Q: What does GGA-PBEsol give for UAgSi [P6$_{3}$/mmc, #194]?
A: The magnetization M is 0.8 μ_B/atom.

Q: What does GGA-PBEsol give for Co$_{2}$Pt$_{2}$CuRu$_{2}$ [Pm, #6]?
A: The magnetization M is 0.4 μ_B/atom.

Task: estimate the rSCAN result for RuCo$_{2}$Ni [Cm, #8] (+0.75% shear deformation between [100] and [010]).
Answer: magnetization M 1.2 μ_B/atom

Q: What does GGA-PBEsol give for PdCo3Au3In5 [P3m1]?
A: The magnetization M is 0.2 μ_B/atom.